First-principles data

Si3Ge (P-4m2) with B on 0.694% of the Si sites (2.5×10²⁰ cm⁻³) (ordered alloy, periodic array of neutral dopants, site beside 4 Si, at the undoped r2SCAN lattice, site symmetry -42m, no spin-orbit coupling) was studied in DFT (r2SCAN) (remark: not checked against measurements; another form is close in energy, and other methods may prefer it), where its folding-corrected band slope dE/dk at the Fermi surface relative to the undoped band's equals 0.99, its band-unfolding weight on the Fermi surface equals 99 %, its fraction of the band's weight on boron at the Fermi surface equals 0.8 % and its percentage contribution of the replaced atom to the undoped band at the Fermi level equals 0.5 %.

Within HSE06-D3(BJ)//r²SCAN+rVV10, the reaction SiCl2(g) + Cl* → SiCl3* (insertion in a surface bond) at a surface Si atom on Cl-terminated Si(001)-(2×1) with one subsurface Ge atom directly below the reaction site (surface supercell of 2.36 nm²) (remark: not checked against measurements) is found to have an activation barrier relative to the adsorbed state of 0.32 eV, a transition-state energy relative to the separated reactants of -0.05 eV, a reverse activation barrier E_a(rev) of 1.71 eV and an overall energy barrier (largest rise from any state to a later one) of 0.32 eV.

Within PBEsol on r²SCAN geometries, Ni on the Al site in cubic ruthenium aluminide (Pm-3m) (remark: not checked against measurements) is found to have a Ni impurity formation energy, referenced to bulk Ni and bulk Al of 1.85 eV.

Within HSE06 on r²SCAN+rVV10 geometries, P42/nmc tetragonal ZrO2, La on 6.25% of cation sites, compensating O vacancies on 1.56% of O sites (zero external stress, random alloy modelled by one Zr30La2O63 SQS) (remark: not checked against measurements) is found to have a computed bandgap (counting any defect levels) of 5.5 eV.

the third transition state in the aqueous cleavage of the Si-N bond of Si(SiH3)(NH2)2-NHSiH3 (a cluster model of silicon-rich nitride) by HF2⁻ (3 further explicit waters, etchant at 1 mol/L, associative path; at this point: H transfer) was studied in ωB97M-V/SMD//B3LYP-D4, where its Wiberg bond order (WBO) of the silicon–nitrogen bond to the leaving group equals 0.50, its IAO atomic charge at the Si centre equals 1.51 e and its leaving-nitrogen IAO charge equals -1.03 e.

Within harmonic transition-state theory on optB88-vdW//rev-vdW-DF2, the reaction Mo(acac)* + O* → Mo* + CH3C(O)2CHC(CH3)O* on Mo(110) (acac: acetylacetonate) (remark: the same calculation in rev-vdW-DF2 missed its lab check on barriers; only an estimate, as no saddle converged) is found to have a log10 of the forward rate constant in s⁻¹ at 200 °C, per site at unit coverages of -1.6, a log10 of the forward rate constant in s⁻¹ at 300 °C, per site at unit coverages of 0.8, a log10 of the forward rate constant in s⁻¹ at 400 °C, per site at unit coverages of 2.5 and a log10 of the reverse reaction rate per site in s⁻¹ at unit coverages and 300 °C of 11.8.

Within r²SCAN with HSE06 band edges, Co on Be's site in wurtzite BeO (P63mc) (remark: less sure for a partly filled d or f shell; the host's gap may be too narrow; this method missed its lab check) is found to have a trap level E_t − E_v (+/0) of 2.35 eV, a trap depth E_c − E_t (+/0) of 7.22 eV, a trap level E_t − E_v (0/−) of 6.44 eV, a trap depth E_c − E_t (0/−) of 3.12 eV, a trap level E_t − E_v (−/2−) of 8.54 eV and a trap depth E_c − E_t (−/2−) of 1.03 eV.

Within transition-state theory on rev-vdW-DF2//r²SCAN+rVV10, MoCl5 adsorbed on a full inhibitor layer of butyltrihydroxysilane (bound by Si(nBu)(OH)3 + H* → SiC4H11O2* + H2O; 2.8 per nm²) on amorphous SiO2 with 4.1 OH per nm² (1.45 nm² cell, gas at 10 Pa) (remark: not checked against measurements; one patch of a glass that a learned potential made; the slab has a lower form; with estimated vibrations) is found to have a log10(θ) at adsorption-desorption equilibrium for the intact molecule, 400 °C, reactions ignored of -6.6.

One Ne atom in HfO2 (amorphous) (transition state at a single cell's bottleneck: centre to nearest atom of the empty glass 1.37 Å, ring composition 4 Hf and 4 O, shortest guest–glass separation Ne···O 2.12 Å) was studied in r²SCAN+rVV10 (remark: a learned potential made the glass; bonds of the glass change), where its highest harmonic vibrational wavenumber of the guest in the rigid glass equals 490 1/cm and its harmonic vibrational frequency of the guest's 2nd highest mode with the glass atoms frozen equals 370 1/cm.

Ca on the Ga site in beta-gallium(III) oxide (C2/m) (octahedrally coordinated Ga site, q = -1, defect density 1e20 cm⁻³, without phonon-carrier scattering, orientation-averaged) was studied in PBEsol (partly with r²SCAN force constants) + T-matrix and Boltzmann transport (remark: the same calculation in r2SCAN missed its lab check on dopants that give free carriers; the defect's scattering is probably a little low; probably a little high, from the phonon mesh), where its relative decrease in lattice thermal conductivity κ_L at room temperature equals 11 % and its extra thermal resistivity at room temperature equals 7.1 m K/kW.

Within DFT (r2SCAN), an O atom (bonded to 2 In and 2 Zn; 2.95 Å from the defect) at an O vacancy holding one H (charge -1; as H on metal; the missing O was bonded to 3 In; nearest metals In at 2.0 Å, In at 2.2 Å, In at 2.3 Å, Ga at 3.2 Å and Zn at 3.6 Å) in InGaZnO4 (amorphous, low density, 4.75 g/cm³) (remark: such values missed their lab check; a learned potential made the glass; it may ionize in a larger cell; metals trap two of the electrons, and in HSE06 such forms are almost never as stable as charge +1; the sign means little, as η is near 1) is found to have a ¹⁷O C_Q of -2.17 MHz and an EFG tensor asymmetry of 0.90.

the gas-phase dissociative electron attachment e⁻ + AlMe2(AsH3) → AlMe2⁻ + AsH3 was studied in PBE0-D3(BJ)//ωB97X-D3(BJ) (remark: not checked against measurements), where its E_th (thermochemical, 0 K) equals -0.40 eV.

substitutional N on the O site in amorphous Ga-Zn-O (Ga:Zn = 1:1) (4-fold O site, pre-defect distances 1.92/1.96 Å to Ga and 2.00/2.21 Å to Zn) was studied in hybrid DFT (HSE06) (remark: a learned potential made the glass; not checked against measurements, and a related check on crystals missed; the RPA puts such levels lower in energy; one site in one model), where its trap depth E_c − E_t (+/−) equals 1.84 eV.

SiCl2SiCl3 adsorbed on the (110) facet of Mo3Si with Si as the terminating layer was studied in optB88-vdW//rev-vdW-DF2 (remark: the same calculation in rev-vdW-DF2 missed its lab check), where its E_form (ref. HCl(g), SiH4(g), H2(g)) equals -5.87 eV.

Bi-substituted Pbca Hf0.5Zr0.5O2 (antipolar orthorhombic), Bi/(all cations) = 12.5%, compensating O vacancy site fraction = 3.12% (zero external stress, random alloy modelled by one Hf14Zr14Bi4O62 SQS) was studied in DFT (r2SCAN) (remark: not checked against measurements), where its computed bandgap (counting any defect levels) equals 3.0 eV.

Within ωB97M-V//ωB97X-D3(BJ), the gas-phase reaction SiCl3(CH2CH2CH3) + SiH(NH2)3 → SiHCl2(CH2CH2CH3) + SiCl(NH2)3 (second reactant: a molecular model of a hydride on nitride; surface modeled: silicon nitride) is found to have an Eckart tunnelling correction κ for the highest-energy TS at 100 °C of 1, an Eckart tunnelling correction κ for the highest-energy TS at 200 °C of 1, an Eckart tunnelling correction κ for the highest-energy TS at 300 °C of 1 and an Eckart tunnelling correction κ for the highest-energy TS at 400 °C of 1.

A recoiling Si atom in cubic silicon (Fd-3m) ([-1 -0.48 0.9] recoil in a 144-atom cell at 0 K, 4-fold Si coordination, launched 16° from the vector to a bonded neighbour, initial line of flight passing 0.7 Å from the Si atom 2.3 Å ahead) was studied in r²SCAN molecular dynamics (remark: not checked against measurements; may be too low, as the damage wasn't relaxed), where its E_d (any lasting lattice damage) equals 13.7 eV and its displacement threshold energy E_d for creating a Frenkel pair of any atom equals 13.7 eV.

the gas-phase dissociative ionization e⁻ + PtF4 → PtF3⁺ + F + 2 e⁻ was studied in ωB97M-V//ωB97X-D3(BJ) (remark: not checked against measurements; a ground state's spin is unsure), where its E_th (thermochemical, 0 K) equals 14.63 eV.

Within r²SCAN on r²SCAN+rVV10 geometries, reacted F2 (split into 2 × F (on Al)) on amorphous Al2O3 surface at a coverage of 7.2 OH per nm² (surface concentration Γ = 0.90 nm⁻²) (remark: one small patch, and a learned potential made the glass; the surface is metastable, as it has a lower form; other products may be lower) is found to have an adsorbate-induced vacuum level shift relative to the adsorbate-free surface of 0.42 eV.

Within transition-state theory on rev-vdW-DF2//r²SCAN+rVV10, the reaction O-H* + Hf(NO3)4 → O-Hf(NO3)3* + HNO3 on TiN(111), with a full layer of O in the places of the next N, and H on one O in three (0.93 nm² cell, gas at 10 Pa) (remark: this method missed its lab check on sticking probabilities; a lower path may exist; includes a rearrangement of the surface) is found to have an activation energy of the reaction from the adsorbed state, from the local Arrhenius slope at 250 °C of 1.24 eV and a log10 of the surface reaction rate constant relative to the adsorbed state, k in s⁻¹, T = 250 °C of 1.8.

the gas-phase reaction ZrCl3(OiPr) → ZrCl2(OiPr) + Cl was studied in a collision-limit estimate on ωB97M(2)//PBE0-D3(BJ) (remark: not checked against measurements), where its common logarithm of an upper bound on the high-pressure-limit rate constant in s⁻¹ at 200 °C equals -36.4, its common logarithm of an upper bound on the high-pressure-limit rate constant in s⁻¹ at 300 °C equals -27.0 and its common logarithm of an upper bound on the high-pressure-limit rate constant in s⁻¹ at 400 °C equals -20.5.

Within rev-vdW-DF2, substitutional defect Hf_Ti in an unsupported TiS3 sheet one monolayer thick (remark: not checked against measurements) is found to have a formation energy when neutral (from hcp Hf and hcp Ti) of -0.68 eV.

Within DFT (r2SCAN), Si on the In site adjacent to Al on the In site in bixbyite indium(III) oxide (+1 charge state, at the In site coordinated by 6 O (2.18 Å) and the one coordinated by 6 O (2.13–2.23 Å)) is found to have a q_Bader(O) for one atom 1.4 Å from the defect center (lower of 2 distinct values at this distance) of -1.50 e, a Bader charge of one O atom 1.4 Å from the defect center (higher value of the 2 types at that distance) of -1.39 e, a q_Bader(O) for one atom 2.5 Å from the defect center (lower of 2 distinct values at this distance) of -1.48 e, a Bader charge of one O atom 2.5 Å from the defect center (higher value of the 2 types at that distance) of -1.39 e, a Bader effective charge of an individual O atom at a distance of 2.6 Å from the defect center of -1.49 e and a Bader effective charge of an individual In atom at a distance of 2.7 Å from the defect center of 1.93 e.

Within transition-state theory on rev-vdW-DF2//r²SCAN+rVV10 (no better than guessing on published processes), the initial uptake of HfCl4 after the inhibitor thiophene (100 Pa; a layer with a one-molecule gap in each cell wherever it stays) on clean W(110) vs. a-Si3N4, σ(NH2) = 4.3 nm⁻², σ(NH) = 4.3 nm⁻² (precursor gas at 10 Pa) (remark: this method missed its lab check on sticking probabilities; first steps on ideal surfaces, not a film's selectivity; one patch of a glass that a learned potential made; the slab has a lower form; this approach missed its lab check on selectivity; uptake on Si3N4 may be too high; uptake on W(110) may be too high) is found to have a log10 of the ratio of the uptake rate on W(110) to that on Si3N4 at 150 °C of 0.0 and a log10 of the ratio of the uptake rate on W(110) to that on Si3N4 at 250 °C of 0.0.